Calculated properties

With GGA-PBEsol, we obtain for As substituting for Se (site 2 of 5) in Cd7ZnSe5Te3 (Pm) (1 in 10) (remark: doubtful) a net magnetic moment of the simulation cell (spin only) of 0.333 μB and a maximum local spin moment of 0.098 μB.
With PET-OMAD-S+D3(BJ) (machine-learned potential), we obtain for ZnBeTe₂ (No. 122) a volume per atom of 23.9 Å³/atom.
Calculations on Pb₂Ga₃Zn₆Sr₃Ge (No. 42) with PET-OMAD-S (machine-learned potential) yield a volume per atom of 21.6 Å³/atom.
Calculations on a neutral N-site vacancy (V_N) (next to 2 Ta) in TaLa₂N₃O (No. 71) (35-atom cell) with r²SCAN yield an average outward displacement of the defect's nearest neighbors of 0.060 Å and a max. displacement of host atoms of 0.203 Å.
With GGA-PBEsol, we obtain for WV(100) (No. 65) (13.8 Å film) a net magnetic moment μ of 0.20 μ_B/atom.
With DSH, we obtain for a neutral O interstitial (Oᵢ) in TiLa₂MgO₆ (No. 12) (30-atom cell) a computed widest band gap in the vicinity of the Fermi level of 6.331 eV and a computed gap between the highest occupied and lowest unoccupied levels of 6.331 eV.
Calculations on Fr₅Br₂I₃ (No. 12) with r²SCAN (remark: doubtful) yield a directional harmonic mean hole mass ⟨1/mh*⟩⁻¹ of 1.911 m_e.
Calculations on a (10-10) film of Mg3Y2Au4 (about 8 Å thick (on the ordered crystal's own axes), with Ag for the outermost Au) with HSE (remark: doubtful) yield a N(E) within ~0.2 eV of EF of 0.429 states/eV per atom.